crystal; system; theory; remark; activation energy for the reverse reaction, Ea,r [eV]
O vacancy near the SiO2/Si0.5Ge0.5(001) interface, with Si0.5Ge0.5 strained to Si; 5.7 Å into the amorphous SiO2 from interface 1, total charge 0, reaction: Si-Si + HF → Si-F + H-Si; HSE; "one path at one site in one model; not checked against measurements"; 3.86